PBE predicts that LaHf3Bi5 (P-62m) has a mean density of states in a window of roughly ±0.2 eV centred on EF of 0.531 states/eV per atom.